1. Ge3Si3N8 (P-6): GGA-PBEsol (remark: doubtful) formation energy per atom -0.65 eV atom⁻¹
2. In3Al3P2Sb4 (P3m1): DFT-LDA (remark: doubtful: it includes the strain energy of another functional's geometry) formation energy per atom -0.19 eV atom⁻¹
3. Mo2VTaSe8 (P-6m2): PBE+D3(BJ) formation energy per atom -0.70 eV atom⁻¹
4. Al2InScO6 (R3): SevenNet-0 (machine-learned potential) formation energy per atom -2.76 eV atom⁻¹
5. NiCo2RuSi8 (R3m): SCAN (remark: doubtful: it includes the strain energy of another functional's geometry) formation energy per atom -0.38 eV atom⁻¹
6. NbSnPb2O6 (P4/mmm): GGA-PBEsol formation energy per atom -1.77 eV atom⁻¹
7. ReNbB4 (P-6m2): r²SCAN+rVV10 (remark: doubtful: it includes the strain energy of another functional's geometry) formation energy per atom -0.38 eV atom⁻¹
8. V3WO8 (C2/m): BLYP (remark: doubtful: it includes the strain energy of another functional's geometry) formation energy per atom -2.41 eV atom⁻¹